DFT results

| Crystal | Space group | Case | Functional | Remark | Result |
|---|---|---|---|---|---|
| HInO<sub>2</sub> | P2<sub>1</sub>3, No. 198 | - | hybrid DFT (HSE06) | - | cell length a 5.338 angstrom |
| ordered Hf<sub>0.5</sub>Zr<sub>0.5</sub>Ir<sub>2</sub> | F-43m, No. 216 | - | DFT (PBEsol) | - | atomic volume 16.4 Å³ per atom |
| AgCu | R-3m, No. 166 | (11-20) slab, slab thickness = 8.3 Å | rMS-RPBEl | doubtful: it includes the strain energy of another functional's geometry | surface energy γ 1.08 J m-2 |
| Zr2Te | C2/m | neutral Te vacancy (site 2 of 2), 36-atom cell, Zr-rich | r2SCAN+SOC | doubtful: it includes the strain energy of another functional's geometry | defect formation energy 1.46 eV |